When the reaction Ni(acac)2* → Ni(CH3C(O)CC(CH3)O)(acac)* + H* on Al/Ni-terminated NiAl(110) precovered with 1.2 acac per nm² (1.64 nm² cell, acac: acetylacetonate) is calculated with RPBE//rev-vdW-DF2, the energy of the transition state less that on the clean surface, both relative to the gas is 0.27 eV. We ran r2SCAN meta-GGA on an In atom (with a share of the trapped electrons; neighbours O at 2.16, 2.19 and 2.20 Å; nearest metal Zn at 2.75 Å; 3.31 Å from the defect) at interstitial H (charge -1; as a hydroxyl; nearest metals Zn at 2.4 Å, Zn at 2.5 Å, Zn at 2.6 Å, In at 2.8 Å and Zn at 3.1 Å) in amorphous In-Ga-Zn oxide (In:Ga:Zn = 1:1:2) (remark: such values missed their lab check, which had only other elements; a learned potential made the glass; it may ionize in a larger cell; metals trap two of the electrons, and in HSE06 such forms are almost never as stable as charge +1) and found that its quadrupole coupling C_Q of ¹¹⁵In is -221 MHz and its field-gradient asymmetry η is 0.89. When AlMe2Cl adsorbed on bare amorphous InGaZnO4 (adsorbed as the whole molecule, 0.86 per square nanometre) is calculated with ωB97M-V//r2SCAN+rVV10 (remark: not checked against measurements; one small patch, and a learned potential made the glass; at best metastable, as a reacted form is lower in r2SCAN+rVV10), the adsorption energy (against half a free [AlMe2Cl]2 molecule) is -2.36 eV. We ran PBE0-D3(BJ)//ωB97X-D3(BJ) on the gas-phase ion-pair formation e⁻ + Pd(allyl)(NH2) → Pd(allyl)⁺ + NH2⁻ + e⁻ (remark: not checked against measurements) and found that its thermochemical threshold energy at 0 K is 8.66 eV. When the gas-phase dissociative ionization e⁻ + SnHCl → SnCl + H⁺ + 2 e⁻ is calculated with PBE0-D3(BJ)//ωB97X-D3(BJ) (remark: not checked against measurements), the thermochemical threshold energy at 0 K is 16.06 eV. We ran r2SCAN ΔSCF on r2SCAN+rVV10 geometries on a surface Ti atom (bonded to 8 Si, and to C of the adsorbate; 0.1 Å above the adsorbate-free surface's top heavy atom) beside intact adsorbed HfCp(NMe2)3 on bare (001) surface of C54-TiSi2 (adsorbed at an areal density of 0.64/nm²) (remark: its lab check passed, but had no case like this; the thin slab distorts; the surface is metastable, as it has a lower form; partly dissociated, with a bond stretched by over 18%) and found that its core-level Ti 2p3/2 binding-energy shift (relative to the substrate's own line) is 0.62 eV, its initial-state part of the Ti 2p3/2 shift (relative to the substrate's own line) is 0.96 eV and its final-state (screening) part of the Ti 2p3/2 shift (relative to the substrate's own line) is -0.34 eV. We ran r2SCAN+rVV10 on wurtzite AlN doped with 33.3% Lu on the cation sites ((0001) film, biaxial strain ε = -2%, one Al32Lu16N48 quasirandom cell, lowest-lying unconstrained +P to −P path found, 48 f.u.) and found that its volume per cation site (at the transition state) is 24.43 Å³, its c/a ratio (at the transition state) is 1.651 and its computed band gap (at the transition state) is 3.30 eV. When the isolated neutral N–Ni diatomic system (collision treated classically, repulsive wall only, lowest state found, as a function of relative translational energy) is calculated with scalar-relativistic MP2 (remark: not checked against measurements; far from CCSD(T), as second order isn't enough), the momentum-transfer cross section (at 100 eV) is 1.89 Å², the momentum-transfer cross section (at 300 eV) is 1.11 Å², the momentum-transfer cross section (at 1000 eV) is 0.558 Å² and the momentum-transfer cross section (at 3000 eV) is 0.237 Å². When the gas-phase dissociative ionization e⁻ + Ru(EtCp)Et(CO)2 → RuEt(CO)2 + EtCp⁺ + 2 e⁻ is calculated with ωB97M-V//ωB97X-D3(BJ) (remark: not checked against measurements; a ground state's spin is unsure), the thermochemical threshold energy at 0 K is 11.67 eV. When brookite TiO2 with 2 Dy substituting for Ti and 1 O vacancy per 8 formula units (fully optimized lattice, most stable atomic arrangement found) is calculated with r2SCAN+rVV10 (remark: this method missed its lab check; the brookite cell is probably only metastable; the brookite cell is partly reconstructed; these methods wrongly put other TiO2 phases below rutile; the brookite cell's phonons weren't tested), the energy relative to the rutile phase is -78.5 meV per formula unit. When Cp(ads) → cyclo[CCHCHCHCH](ads) + H(ads) on the Mo(110) surface is calculated with RPBE//rev-vdW-DF2 (remark: not checked against measurements), the reaction energy (each species adsorbed separately) is -0.27 eV. When a Si atom (bonded to 3 N, and to 2 Rh of the surface) of intact adsorbed SiH(NMe2)3 on adsorbate-free Rh(111) (adsorbed at an areal density of 1.01/nm²) is calculated with r2SCAN ΔSCF on r2SCAN+rVV10 geometries (remark: its lab check passed, but had no case like this; partly dissociated, with a bond stretched by over 18%; at best metastable, as a reacted form is lower), the core-level Si 2p3/2 binding energy (from the Fermi level, calibrated to one measured line) is 100.35 eV. We ran PBEsol + harmonic transition-state theory on rescaled r2SCAN geometries and vibrations on interstitial hydrogen (H(i)) diffusion in ruthenium monosilicide (space group No. 221) (1 × 10⁵ Pa H2, excl. tunneling, ideal dilute solution assumed with no compound forming) (remark: not checked against measurements; rough, as the barrier is comparable to kT) and found that its log10 of the permeability in atoms/(m s) (100 °C) is -4.8, its log10 of the permeability in atoms/(m s) (400 °C) is 6.0 and its log10 of the permeability in atoms/(m s) (800 °C) is 11.0. We ran PBEsol ΔSCF on r2SCAN+rVV10 geometries on ZrO2(-111) (monoclinic, clean surface) (remark: its lab check passed, but had no case like this; its calibration, in a metal, may not carry over) and found that its core-level Zr 3d5/2 binding energy (interior line, about 4 Å deep, from the vacuum level, calibrated to one measured line) is 186.43 eV. We ran PBEsol on r2SCAN+rVV10 geometries on La in place of Hf at the 180° domain wall on (010) in polar orthorhombic (Pca21) HfO2 (with the tetragonal pattern reversed and the polar layers in register, which is locally Pbca, charge -1, defect at (0, 0, 0) of the non-polar parent's cell, one defect per 53 Å² of wall, wall moving with oxygen staying in its cation tetrahedron) (remark: not checked against measurements) and found that its barrier for the same area of wall without the defect is 1.937 eV. When (cyclopentadienyl)tris(dimethylamido)hafnium adsorbed on a full inhibitor layer of methanesulfonic acid (bound by MeSO3H → CH3SO3* + ½ H2; 6.1 per nm²), less one molecule per cell, on clean tungsten (110) surface (1.48 nm² periodic slab model) is calculated with transition-state theory on optB88-vdW//r2SCAN+rVV10 (remark: not checked against measurements; with estimated vibrations), the Arrhenius activation energy of molecular desorption (250 °C) is 0.93 eV, the log10 of the rate constant of molecular desorption in s⁻¹ (150 °C) is 8.1, the log10 of the rate constant of molecular desorption in s⁻¹ (250 °C) is 10.2 and the log10 of the rate constant of molecular desorption in s⁻¹ (350 °C) is 11.6. We ran CCSD(T) with measured sublimation enthalpies and rev-vdW-DF2's formation energy of the solid on the reaction Pt(CH3)2(cod)(g) + 2 SiH2Cl2(g) → PtSi(s) + CH2CHCCH(g) + SiCl2(g) + 2 C2H2(g) + 3 H2(g) + 2 CH3(g) + 2 HCl(g) (cod: 1,5-cyclooctadiene) and found that its reaction enthalpy at 298 K is 10.97 eV. When the reaction [CH3S]* + Hf(NMe2)4 → NMe2* + [CH3S]Hf(NMe2)3 (Hf(NMe2)4 = tetrakis(dimethylamido)hafnium) at a full inhibitor layer of methanethiol (bound by MeSH → CH3S* + ½ H2; 6.1 per nm²), less one molecule per cell, on bare Cu(111) (1.48 nm² cell) is calculated with r2SCAN+rVV10 (remark: not checked against measurements), the transition-state energy (relative to the separated reactants) is -0.14 eV, the activation barrier (from the adsorbed state) is 0.65 eV, the reaction energy (from the separated reactants to the adsorbed products) is -0.42 eV and the reaction energy (from the separated reactants to the separated products) is 1.05 eV. When the Σ3 ATGB with boundary planes (11-1) and (-1-15) and tilt axis [1-10] in cubic rock-salt MgO is calculated with r2SCAN meta-GGA, the radius of the largest interstitial hole, to the nearest nucleus is 2.09 Å. We ran r2SCAN on r2SCAN+rVV10 geometries on one H2 molecule in a-HfSiO4 (at the migration bottleneck of one glass model, inside a ring with 2 Hf, 4 Si and 6 O members, centred 2.23 Å from the nearest atom before gas insertion, tightest contact 2.12 Å from guest H to host O) (remark: not checked against measurements; a learned potential made the glass) and found that its barrier to permeation (highest point of the easiest path through the glass, relative to the free gas) is 0.42 eV and its barrier to diffusion (highest point of the easiest path through the glass, relative to the lowest site) is 0.49 eV. When CH2CCCHCHC adsorbed on NiSi(111) exposing both Ni and Si atoms is calculated with rev-vdW-DF2, the net Bader charge on the adsorbate is -3.40 e, the work function change on adsorption (one adsorbate per 1.16 nm²) is -0.50 eV and the highest harmonic wavenumber of the adsorbate is 3053 cm-1. When the surface reaction cyclo[CH(O)CHCHCHCHCH](ads) → C6H6(ads) + O(ads) on Ru(10-15) is calculated with RPBE//rev-vdW-DF2, the activation barrier from the adsorbed reactant is 0.48 eV. We ran r2SCAN+rVV10//rev-vdW-DF2 on Co–ligand bond scission in Co(CH3C(O)CHC(CH2)O)* forming Co* and CH3C(O)CHC(CH2)O* on CoSi2(111) with Si termination (remark: this method puts whole depositions too far uphill) and found that its reaction energy (each species adsorbed separately) is -0.24 eV. We ran r2SCAN+rVV10 on a top Hf atom (originally bonded to 6 O) carrying 2 hfac (the surface has 2 H on its O atoms) on uncovered monoclinic HfO2 (-111) (in-plane supercell area: 1.31 nm2) (remark: a state may be metastable) and found that its Bader charge of the Hf atom is 2.75 e, its total Bader charge of the ligands is -1.62 e, its outward displacement of the Hf atom is 0.01 Å, its length of the Hf atom's shortest bond to the surface is 2.05 Å and its number of the Hf atom's remaining bonds to the surface is 5.